DFT results

trigonal TaNbMo5P7 (P3m1); optB88-vdW; density of states within about 0.4 eV of the Fermi level: 0.435 states/eV per atom
Nb4W2Mo3 (P-3m1), (11-20) surface, 4.5 Å film; r2SCAN meta-GGA; density of states within about 0.2 eV of the Fermi level: 1.405 states/eV per atom
Mg3Sn2ZnO6 (Pm), N substituting for O (next to 1 Mg and 3 Sn), 1 in 24; HSE06+D3(BJ); calculated widest gap near the Fermi level: 1.590 eV; calculated gap between filled and empty levels: 0.752 eV; net spin moment of the cell: 1 μB; largest spin moment on one atom: 0.427 μB
BaSe2S (P-421m), Rb substituting for Ba, 1 in 8; GGA-PBEsol; substitution energy: 2.87 eV
Sr2CuO2Cl2 (I4/mmm), I substituting for Cl, 1 in 10; GGA-PBEsol; density of states within about 0.4 eV of the Fermi level: 0.134 states/eV per atom
trigonal InAl5N5As (P3m1), Sn_In, 1 in 4; GGA-PBEsol; substitution energy: 0.32 eV
Ti4O5 (I4/m), Se substituting for O (5-fold site), 1 in 20; GFN1-xTB (tight binding); density of states within about 0.4 eV of the Fermi level: 2.061 states/eV per atom
SnAt2 (P63mc), sheet, 2 layers; N12-SX; mean electron effective mass: 0.18 m_e
hexagonal CoPt2 (P-62m), Au_Pt (12-fold site), 1 in 18; PBEsol+DMFT; largest lasting moment of a d shell in the paramagnet: 1.589 μB; largest instantaneous moment of a d shell: 1.921 μB
double perovskite Pb2CoTeO6 (C2/m), Ga_Co, 1 in 4; GGA-PBEsol; net spin moment of the cell: 8.075 μB; largest spin moment on one atom: 2.374 μB
trigonal BeZn3Te4 (P3m1), Cl_Te (site 3 of 4), 1 in 16; mBJ (remark: doubtful: the moment doesn't fit the electron count, so bands are partly filled on this k-mesh); net spin moment of the cell: 0.556 μB; largest spin moment on one atom: 0.055 μB
cubic ScTaAl4 (F-43m), La_Sc, 1 in 4; GGA-PBEsol; substitution energy: 1.20 eV
trigonal Rb6K6Pd6SiC11 (P31m); r2SCAN meta-GGA; calculated widest gap near the Fermi level: 1.239 eV; calculated gap between filled and empty levels: 1.239 eV
orthorhombic NpAl4 (Imma); PBEsol+SOC (remark: not the ground state); net magnetic moment: 0.69 μB/atom
AgGaP2S6 (C2); DFT-LDA; hole mass (harmonic mean over directions): 0.832 m_e
hexagonal Co5Ge3 (P6_3/mcm); GGA-PBEsol; formation energy: -0.13 eV/atom